Calculated properties

formula	space group	functional	density of states within about 0.4 eV of the Fermi level [states/eV per atom]
Ta2WZrSe8	P-6m2	vdW-DF3-opt1	0.463